{"formula": "Cu2ZnSiTe2Se2", "sg": "Fmm2", "xc": "r2SCAN", "ε_∞": 9.94, "ionic dielectric constant ε_ion": 2.37, "refractive index": 3.15, "double refraction": 0.117, "electronic zero-frequency reflectivity R(0)": 0.269, "high-frequency polarizability α_∞ [Å³ per formula unit]": 34.0}